DFT results

compound	space group	system	method	remark	result
WP4	C2/c	(001) surface, 10.9 Å thick	DFT-r2SCAN	-	⟨dNN⟩ 2.232 angstrom; film thickness t from the outermost nuclear positions 9.255 angstrom; shortest interatomic distance d_min 2.190 angstrom
Zn2Sc	P6_3/mmc	Mg-on-Zn substitution (6-fold site), on 1 of 24 sublattice sites	r²SCAN+SOC	-	density of states within about 0.4 eV of the Fermi energy 0.754 states/eV per atom
InHg2CuSe4	Cm	-	DFT-r2SCAN	-	formation enthalpy -0.39 eV per atom
Ni2CoV2Si4	P3m1	-	DFT-PBEsol	-	computed bandgap 0.00 eV
LaPdGaAl2	Imm2	-	DFT-r2SCAN	-	density of states within about 0.2 eV of the Fermi energy 0.438 states/eV per atom
Al2Ga6AsSb7	Cm	Sn-on-Sb substitution (site 2 of 7), with 7.14% tin	DFT-r2SCAN	-	unit-cell parameter a 29.34 angstrom; lattice parameter b 4.271 angstrom; c-axis lattice parameter 7.427 angstrom; average distance from the dopant site to its 4 nearest neighbors 2.620 angstrom; ΔV/V (per-atom volumes) -0.057 %
Sb2S3	-	neutral S-site vacancy (3-fold site) in a sheet, cell size N_atoms = 30	DFT-PBEsol	-	computed widest band gap in the vicinity of the Fermi level 0.847 eV; computed highest occupied to lowest unoccupied eigenvalue gap 0.847 eV
Sr2CaGa2Ge2	Immm	(010) surface, 11.6 Å film	DFT-PBEsol	-	surface energy per unit area 0.93 J/m2
ZrHf2S3Se3	P31m	-	optB86b-vdW	-	computed bandgap 0.64 eV
GaNb4C2P	P-6m2	(11-20) surface, 4.8 Å thick	DFT-HSE06	-	density of states within about 0.2 eV of the Fermi energy 0.423 states/eV per atom
BaN6	P21/m	-	DFT-HSE06	-	V/N 16.5 Å^3/atom
SrTiN2	P4/nmm	(100) surface, 13.5 Å film	DFT-HSE06	-	CBM depth below vacuum 1.58 eV
CdCu2GeTe4	I-42m	Pt-on-Cu substitution, on 1 of 8 sublattice sites	r²SCAN+rVV10	doubtful: it includes the strain energy of another functional's geometry	ΔE_sub 0.68 eV
Ge2TeS2	Cc	neutral S on the Te site, supercell size: 30 atoms, reference: pure elements	vdW-DF-C09	doubtful: it includes the strain energy of another functional's geometry	formation energy E_f -0.74 eV
Pt3RhCa2Si4	C222	Hf-on-Ca substitution, on 1 of 6 sublattice sites	DFT-r2SCAN	-	density of states within about 0.4 eV of the Fermi energy 0.368 states/eV per atom
SnAu4Y	P4/mmm	-	PET-OMat-S (machine-learned potential)	-	elastic stiffness constant C44 20.01 GPa; polycrystalline Poisson's ratio ν (Hill average) 0.361; vL (polycrystal) 3.074 km/s; polycrystalline transverse sound velocity 1.432 km/s; θD from the mean sound velocity 173.9 K
Ga3In4Te6Se	P-1	neutral Te-site vacancy (next to 2 Ga and 4 In), cell size N_atoms = 28	HSE12s	-	density of states within about 0.4 eV of the Fermi energy 0.301 states/eV per atom
Ag2CaLi2As2	R-3m	-	DFT-r2SCAN	-	formation enthalpy -0.71 eV per atom
Ga2RuV5	P-4m2	neutral Ga on the vanadium site (site 1 of 2), cell size N_atoms = 32	DFT-r2SCAN	-	average outward displacement of the defect's nearest neighbors 0.030 angstrom; max. displacement of host atoms 0.049 angstrom
perovskite CuRbF3	I4/mcm	-	HSE03	-	incompressibility 35 GPa
NiCs2Br5	I4mm	(100) surface, 15.0 Å thick	r²SCAN+rVV10	-	CBM depth below vacuum 5.72 eV
Zr3GeO8	I-42m	Cr-on-Ge substitution, on 1 of 4 sublattice sites	DFT-r2SCAN	-	ΔE_sub -0.28 eV
Al2Bi2BaO7	R32	Sn-on-Bi substitution, on 1 of 8 sublattice sites	r²SCAN+D3(BJ)-ATM	-	ΔE_sub 0.32 eV
Ag2Nb3	I4/mmm	-	HISS	-	computed bandgap 0.00 eV